DFT results

Compound, System, Functional, Mean bond length of Hf (inside a domain) [Å], Mean bond length of Hf (at the wall) [Å], Mean bond length of Hf (at the moving wall's transition state) [Å]
the 180° domain wall on (010) in polar orthorhombic (Pca21) HfO2, "with the tetragonal pattern reversed and the polar layers shifted by half a cell, at +2% biaxial strain across the polar axis", r2SCAN+rVV10, 2.163, 2.165, 2.151